MgSc3GeN5 (P2/m, No. 10) was studied in r²SCAN, where its ΔEf equals -1.52 eV atom⁻¹.
LaScN2 (lanthanum scandium nitride) (P4/nmm, No. 129) was studied in r²SCAN, where its ΔEf equals -1.70 eV atom⁻¹.
Au6AlSi (gold aluminum silicide) (C2, No. 5) was studied in r²SCAN, where its ΔEf equals -0.11 eV atom⁻¹.
Within r²SCAN+rVV10, Ga2SnO3 (gallium tin oxide) (C2/m, No. 12) (no spin) is found to have a ΔEf of -1.75 eV atom⁻¹.
Within r²SCAN, Hf3TiC4 (Pm-3m) is found to have a ΔEf of -1.01 eV atom⁻¹.
SrNb2CS2 (P4/mmm) (no spin) was studied in r²SCAN, where its ΔEf equals -0.86 eV atom⁻¹.
Within r²SCAN+rVV10, ordered Bi2Te0.5S2.5 (Cmc2_1, No. 36) is found to have a ΔEf of -0.41 eV atom⁻¹.
Within PBE0, Ni2FeSbO6 (R3, No. 146) is found to have a ΔEf of -1.54 eV atom⁻¹.
Within r²SCAN, intermetallic FeCoAl4 (C2/m, No. 12) is found to have a ΔEf of -0.33 eV atom⁻¹.
Ni2Be3B (P63/mmc) was studied in r²SCAN, where its ΔEf equals -0.30 eV atom⁻¹.
RuSb2O6 (P4_2/mnm, No. 136) was studied in r²SCAN, where its ΔEf equals -1.31 eV atom⁻¹.
Within r²SCAN0, B2O3 (boron oxide) (Pbcn, No. 60) is found to have a ΔEf of -2.59 eV atom⁻¹. Experimentally, B2O3 (hexagonal, P3121) has a formation enthalpy of -1272.8 kJ/mol (298 K).